Calculated properties

Compound & Method & Valence offset (film less substrate) [eV] & Conduction offset (film less substrate) [eV] \\
\hline
Cmc21 Ag2GeS3(100) on F-43m BeTe(110) & r2SCAN+rVV10 with HSE06 band edges & -1.09 & -1.86 \\